Calculated properties

intermetallic TiW₇ in P4/mmm, #123, neutral W-site vacancy (site 4 of 4), cell size N_atoms = 32
functional: DFT (PBEsol)
density of states within about 0.4 eV of the Fermi level: 0.572 states/eV per atom

SrTa₃O₆ (strontium tantalum oxide) in R3m, #160, Ba-for-Sr substitution, site fraction 1/5
functional: HSE06 hybrid DFT
density of states within about 0.4 eV of the Fermi level: 0.251 states/eV per atom

HfNbPt₂Ge₂ (hafnium niobium platinum germanide) in Pmn2₁, #31
functional: HSE06 hybrid DFT
density of states within about 0.4 eV of the Fermi level: 0.346 states/eV per atom

RuBr3 in P63/mcm, neutral Br vacancy, 24-atom cell
functional: rVV10
density of states within about 0.4 eV of the Fermi level: 0.833 states/eV per atom

V₂Ti₆CN₃ in Cm, #8, P-for-N substitution (site 2 of 3), 11.1% P-doped
functional: BEEF-vdW
density of states within about 0.4 eV of the Fermi level: 0.690 states/eV per atom

La₂Pd₄AgSi₃ (lanthanum palladium silver silicide) in P4̄m2, #115, Au-for-Pd substitution (site 2 of 3), site fraction 1/16
functional: DFT (PBEsol)
density of states within about 0.4 eV of the Fermi level: 0.565 states/eV per atom

HfNbCSn in P-3m1
functional: HISS
density of states within about 0.4 eV of the Fermi level: 0.285 states/eV per atom

YCo3Ga2 in P6/mmm, neutral Ga interstitial, 36-atom cell
functional: HSE06 hybrid DFT
density of states within about 0.4 eV of the Fermi level: 0.272 states/eV per atom

intermetallic Sc₄Ag₂ZnAl in R3̄m, #166
functional: optPBE-vdW
density of states within about 0.4 eV of the Fermi level: 0.977 states/eV per atom

BaPt2Cd4 in P42/mnm
functional: r2SCAN meta-GGA
density of states within about 0.4 eV of the Fermi level: 0.351 states/eV per atom

4Ha-tantalum diselenide, W-for-Ta substitution (site 2 of 3), site fraction 1/16
functional: HSE06+D3(BJ)
remark: doubtful: the cells may differ in a second way, such as a distortion that only some of them made, so their differences needn't come from the stated change
density of states within about 0.4 eV of the Fermi level: 0.493 states/eV per atom

LiTcF₆ (lithium technetium fluoride) in Fm3̄m, #225, neutral Li on the Tc site, cell size N_atoms = 32
functional: r2SCAN meta-GGA
remark: doubtful: the average over energy may be far from the value at the Fermi level itself, and can even change the other way
density of states within about 0.4 eV of the Fermi level: 1.169 states/eV per atom

CeNi2 in Fd-3m, Gd substituting for Ce, 1 in 8
functional: r2SCAN meta-GGA
density of states within about 0.4 eV of the Fermi level: 1.852 states/eV per atom
spin polarisation near the Fermi level: 19.55 %
net spin moment of the cell: 9.263 μB
largest spin moment on one atom: 6.853 μB

intermetallic CrMo₂Au₁₂ in I4/m, #87
functional: DFT (PBEsol)
density of states within about 0.4 eV of the Fermi level: 0.676 states/eV per atom
spin polarisation near the Fermi level: 42.12 %
largest spin moment on one atom: 3.518 μB
energy of mixing from CrAu4 and MoAu4 in the I4/m structure: -23.11 meV/atom

Hf8C5N3 in R-3m, neutral N vacancy, 32-atom cell
functional: DFT (PBEsol)
density of states within about 0.4 eV of the Fermi level: 0.221 states/eV per atom

intermetallic PtCu₅ in Cm, #8, Co-for-Cu substitution (site 5 of 5), site fraction 1/30
functional: r2SCAN meta-GGA
density of states within about 0.4 eV of the Fermi level: 0.377 states/eV per atom
spin polarisation near the Fermi level: -6.19 %
net spin moment of the cell: 2.23 μB
largest spin moment on one atom: 2.018 μB

SnGe7 in R3
functional: r²SCAN+SOC
density of states within about 0.4 eV of the Fermi level: 0.202 states/eV per atom

Ru3PtAl4 in R-3m, neutral Al-on-Ru antisite (8-fold site), 32-atom cell
functional: MGGAC
density of states within about 0.4 eV of the Fermi level: 0.181 states/eV per atom

SrLaAuIn in F-43m, Ba substituting for La, 1 in 8
functional: vdW-DF2
density of states within about 0.4 eV of the Fermi level: 0.725 states/eV per atom

Ti₇VC₄ (titanium vanadium carbide) in R3m, #160, neutral C-site vacancy (next to 6 Ti), cell size N_atoms = 24
functional: HSE06 hybrid DFT
density of states within about 0.4 eV of the Fermi level: 0.515 states/eV per atom

intermetallic Zr₈Zn₄In₃Ga in Immm, #71
functional: r2SCAN meta-GGA
density of states within about 0.4 eV of the Fermi level: 0.680 states/eV per atom

La₂Pt₄SnSi₃ (lanthanum platinum tin silicide) in P4̄m2, #115, neutral Si-site vacancy (5-fold site), cell size N_atoms = 30
functional: r2SCAN meta-GGA
density of states within about 0.4 eV of the Fermi level: 0.485 states/eV per atom

Zr₃NbC₄ (zirconium niobium carbide) in Cmmm, #65, B-for-C substitution (next to 2 Nb and 4 Zr), 12.5% B-doped
functional: r2SCAN meta-GGA
density of states within about 0.4 eV of the Fermi level: 0.186 states/eV per atom

intermetallic Sc₂RhGa₈ in Cmmm, #65
functional: DFT-LDA
density of states within about 0.4 eV of the Fermi level: 0.333 states/eV per atom

intermetallic NbCoAl₅ in P4/mmm, #123, neutral Co-site vacancy, cell size N_atoms = 28
functional: DFT (PBEsol)
density of states within about 0.4 eV of the Fermi level: 0.518 states/eV per atom

intermetallic Ru₂CoAl₃ in P4/mmm, #123
functional: HISS
density of states within about 0.4 eV of the Fermi level: 0.355 states/eV per atom

intermetallic Mg₂TiSn in P4/mmm, #123, neutral Sn-site vacancy, cell size N_atoms = 32
functional: OFR2
density of states within about 0.4 eV of the Fermi level: 0.653 states/eV per atom

RhCo2Al4 in R-3m, neutral Rh vacancy, 28-atom cell
functional: HISS
density of states within about 0.4 eV of the Fermi level: 0.441 states/eV per atom

intermetallic Hf₂WCr₃ in R3̄m, #166, neutral Cr-site vacancy, cell size N_atoms = 24
functional: BEEF-vdW
density of states within about 0.4 eV of the Fermi level: 0.954 states/eV per atom

C54-titanium disilicide, Mg-for-Si substitution, site fraction 1/24
functional: r²SCAN+SOC
density of states within about 0.4 eV of the Fermi level: 0.392 states/eV per atom

intermetallic RhPtCu₂ in P4/mmm, #123, neutral Cu-site vacancy, cell size N_atoms = 32
functional: DFT (PBEsol)
density of states within about 0.4 eV of the Fermi level: 1.391 states/eV per atom

intermetallic FeAl₆ in Cmcm, #63, Ni-for-Fe substitution, site fraction 1/4
functional: N12-SX
density of states within about 0.4 eV of the Fermi level: 0.284 states/eV per atom